Calculated properties

Sn<sub>2</sub>AgGeAs<sub>4</sub> (I-42m, No. 121) was studied in r²SCAN+rVV10, where its density of states N(E) averaged over approximately E<sub>F</sub> ± 0.4 eV equals 0.342 states/eV per atom.

La2Cu4Zn3Ga (P-4m2) was studied in r²SCAN, where its density of states N(E) averaged over approximately E<sub>F</sub> ± 0.4 eV equals 0.620 states/eV per atom.

A neutral Mn-on-vanadium antisite defect in Mn<sub>4</sub>VTi<sub>3</sub> (P4/mmm, No. 123) (32 atoms per supercell) was studied in HSE06 (remark: doubtful: the average over energy may be far from the value at the Fermi level itself, and can even change the other way), where its density of states N(E) averaged over approximately E<sub>F</sub> ± 0.4 eV equals 0.709 states/eV per atom.

A Zn substitutional on Mg (4-fold site) in AlIn<sub>4</sub>Mg<sub>3</sub>Ba<sub>2</sub> (C222, No. 21) (1/9 substitution) was studied in r²SCAN+rVV10, where its density of states N(E) averaged over approximately E<sub>F</sub> ± 0.4 eV equals 0.412 states/eV per atom.

A neutral Si vacancy (site 1 of 3) in Ru6GeSi5 (Pmmm) (24-atom cell) was studied in LDA, where its density of states N(E) averaged over approximately E<sub>F</sub> ± 0.4 eV equals 0.389 states/eV per atom.

A Fe substitutional on Os in Os<sub>2</sub>Th (Fd-3m, No. 227) (1/16 substitution) was studied in HSE06, where its density of states N(E) averaged over approximately E<sub>F</sub> ± 0.4 eV equals 0.669 states/eV per atom, its spin polarisation near the Fermi level equals -9.45 %, its M<sub>tot</sub> per cell equals 1.612 μ_B and its maximum atom-resolved spin moment equals 3.238 μ_B.

Within r²SCAN+SOC, a neutral Hf vacancy (next to 4 Ag, 2 Cu and 8 Hf) in Hf2AgCu (P4mm) (32-atom cell) is found to have a density of states N(E) averaged over approximately E<sub>F</sub> ± 0.4 eV of 0.575 states/eV per atom.

A Ta substitutional on W in tungsten diarsenide (C2/m, No. 12) (25% Ta-doped) was studied in r²SCAN, where its density of states N(E) averaged over approximately E<sub>F</sub> ± 0.4 eV equals 0.415 states/eV per atom.

Within r²SCAN, a P substitutional on Se (4-fold site) in triiron tetraselenide (R-3, No. 148) (1/16 substitution) is found to have a density of states N(E) averaged over approximately E<sub>F</sub> ± 0.4 eV of 0.587 states/eV per atom, a spin polarisation near the Fermi level of -13.25 %, a M<sub>tot</sub> per cell of 21.65 μ_B and a maximum atom-resolved spin moment of 2.102 μ_B.

Within PBEsol, a neutral In-on-Pt antisite defect (next to 6 In and 2 Pt) in In<sub>4</sub>Pt<sub>3</sub> (R-3m, No. 166) (28 atoms per supercell) is found to have a density of states N(E) averaged over approximately E<sub>F</sub> ± 0.4 eV of 0.409 states/eV per atom.

Within TM, TiAgCuAl (F-43m) is found to have a density of states N(E) averaged over approximately E<sub>F</sub> ± 0.4 eV of 0.559 states/eV per atom.

Within PBEsol, a neutral Si-on-Ga antisite defect (4-fold site) in Ga<sub>3</sub>BaSi (I4mm, No. 107) (45 atoms per supercell) is found to have a density of states N(E) averaged over approximately E<sub>F</sub> ± 0.4 eV of 0.295 states/eV per atom.